r²SCAN+rVV10 predicts that a substrate-free HfO2 film with a thickness of 8 cation layers, cut parallel to the (101) plane of the polar Pca21 crystal (polar axis: c, adsorbed H2O: 4 per face, cell area: 36 Å²) (remark: not checked against measurements; it may have no barrier to the lower form; only metastable) has a mean nearest-neighbor cation–anion distance in cation layer 1 from the polarization's positive face of 2.112 Å, a mean nearest-neighbor cation–anion distance in cation layer 2 from the polarization's positive face of 2.115 Å, a mean nearest-neighbor cation–anion distance in cation layer 3 from the polarization's positive face of 2.124 Å, a mean nearest-neighbor cation–anion distance in cation layer 4 from the polarization's positive face of 2.116 Å, a mean nearest-neighbor cation–anion distance in cation layer 5 from the polarization's positive face of 2.121 Å and a mean nearest-neighbor cation–anion distance in cation layer 6 from the polarization's positive face of 2.117 Å.

r²SCAN+rVV10 gives a t-Hf0.5Zr0.5O2 (101) slab in vacuum (P42/nmc, 5 cation layers) (indexed with a = 3.6 Å, b = 3.6 Å, c = 5.2 Å, Hf and Zr on alternating planes, each surface with 2 NH in place of O per 45 Å²) (remark: not checked against measurements; sensitive to the arrangement of H) an average bond length d_avg in cation layer 1 counted from the side where the vacuum level is higher of 2.182 Å, an average bond length d_avg in cation layer 2 counted from the side where the vacuum level is higher of 2.156 Å, an average bond length d_avg in cation layer 3 counted from the side where the vacuum level is higher of 2.157 Å, an average bond length d_avg in cation layer 4 counted from the side where the vacuum level is higher of 2.157 Å and an average bond length d_avg in cation layer 5 counted from the side where the vacuum level is higher of 2.184 Å.

r²SCAN+rVV10 predicts that a t-ZrO2 (100) slab in vacuum (P42/nmc, 8 cation layers) (orientation given for a 3.6 × 3.6 × 5.2 Å bulk cell, each surface carrying 2 adsorbed H2O per 37 Å²) (remark: not checked against measurements) has an average bond length in cation layer 1 from the surface (averaged over both surfaces) of 2.125 Å, an average bond length in cation layer 2 from the surface (averaged over both surfaces) of 2.170 Å, an average bond length in cation layer 3 from the surface (averaged over both surfaces) of 2.154 Å and an average bond length in cation layer 4 from the surface (averaged over both surfaces) of 2.157 Å.